substrate-free ZrO2 film 6 cation layers thick, cut parallel to the (001) plane of the monoclinic P21/c crystal, 2×1 cell, bare, doped with 2 Dy for Zr and 1 O vacancy per 54 Å² cell, dopants in the outermost cation layer / r²SCAN on r²SCAN+rVV10 geometries (remark: the same calculation in r2SCAN+rVV10 missed its lab check; includes the doped film's leaving its phase with the dopants in the middle) / segregation energy of Dy from the film's middle, negative if favorable -0.201 eV per Dy
a free-standing (001) film of 6 cation layers cut from monoclinic (P21/c) HfO2, 2×1 cell, bare, doped with 2 Dy for Hf and 1 O vacancy per 53 Å² cell, dopants in the outermost cation layer / r²SCAN+rVV10 (remark: this method missed its lab check) / segregation energy of Dy from the film's middle, negative if favorable -1.122 eV per Dy